First-principles data

[PBEsol on HSE06 geometries] HfZrO₄ (Pc, monoclinic), (F_O–Sc_Hf) defect complex, polar orthorhombic phase, Hf and Zr in alternate (001) planes, charge -1, spin 1/2, on the O site with 2 Hf and 1 Zr at a mean 2.11 Å, about C1 symmetry, nucleus: Zr with 7 O at 2.02 to 2.30 Å, 3.52 Å from the atom with the most spin (remark: hardly checked against measurements for such a metal; much of the isotropic part may be the PAW potential's error; the isotropic part is numerically unsure by about 3 MHz; the orbital term is left out, and may be large; the isotropic part lacks core polarization): isotropic ⁹¹Zr HFCC = -6.02 MHz
[DD-PBE0 on HSE06 geometries] baddeleyite (ZrO₂), Ni_Zr, charge +1, spin 1/2, about C1 symmetry, nucleus: Zr with 7 O at 2.04 to 2.26 Å, 4.23 Å from the atom with the most spin (remark: hardly checked against measurements for such a metal; a lower, rearranged state exists; the isotropic part is numerically unsure by about 3 MHz; the isotropic part lacks core polarization): isotropic ⁹¹Zr HFCC = -0.69 MHz
[r²SCAN on HSE06 geometries] tetragonal ZrSiO₄ (I4₁/amd, tetragonal), (La_Zr–La_Zr) defect complex, charge -1, spin 1/2, about Cs symmetry, nucleus: Zr with 8 O at 2.08 to 2.32 Å, 4.53 Å from the atom with the most spin (remark: the isotropic part is numerically unsure by about 3 MHz; the isotropic part lacks core polarization; in a test radical the isotropic part was over 25% off the all-electron value): isotropic ⁹¹Zr HFCC = -1.38 MHz